## a Si vacancy near the interface of SiO2 on the polar faces of 4H-SiC (model 4), 3.8 Å into the 4H-SiC from interface 2, the C face, (000-1), of 4H-SiC against SiO2, at a site bonded to 4 C
HSE06 results
remark: one site in one model; the defect moves or rebonds away from this site; this method missed its lab check
C-13 Fermi contact hyperfine constant A_iso of the most spin-polarized atom, charge state 0: 62.5 MHz